First-principles data

r2SCAN on r2SCAN+rVV10 geometries run on (0001) surface of ruthenium with every fcc hollow occupied by one hydrogen atom, surface Ru atom (bonded to 2 H and 9 Ru; 0.1 Å below the adsorbate-free surface's top heavy atom) beside reacted NH (turned into NH2 (with H from the slab, on Ru)), surface concentration Γ = 0.99 nm⁻² (remark: other products may be lower) finished: Bader charge of Ru (ground state) = 0.15 e, Bader charge of Ru (with the core hole, counting its charge) = -0.16 e